First-principles data

formula & case & theory & remark & impurity segregation energy at its preferred segregation site, relative to its preferred site in bulk iridium (negative if bound) [eV] \\
\hline
Cu at the Σ5 (210)[001] symmetric tilt grain boundary in fcc Ir & 1.21 solute atoms per nm² & RPBE & the same calculation in r2SCAN missed its lab check & -0.18 \\